Task: estimate the LAK on r2SCAN geometries result for a Ga atom (neighbours O at 1.89, 1.94, 1.99 and 2.04 Å; nearest metal Ga at 2.94 Å; 2.64 Å from the defect) with the most spin in its sphere at an O vacancy holding one H (charge 0; as H on metal; the missing O was bonded to 3 Ga; nearest metals Ga at 1.8 Å, Ga at 2.0 Å, Ga at 2.6 Å, Ga at 2.7 Å and Ga at 3.0 Å) in amorphous Ga2O3 (remark: not checked against measurements; a learned potential made the glass; it may ionize in a larger cell; the isotropic part lacks core polarization; this form is never the stable one in HSE06).
Answer: isotropic hyperfine coupling a$_{iso}$ of gallium-69 2844 MHz, ⁶⁹Ga hyperfine tensor principal component with the smallest absolute value 2792 MHz, ⁶⁹Ga hyperfine tensor eigenvalue of second-largest magnitude 2796 MHz and gallium-69 principal hyperfine parameter A of largest magnitude 2943 MHz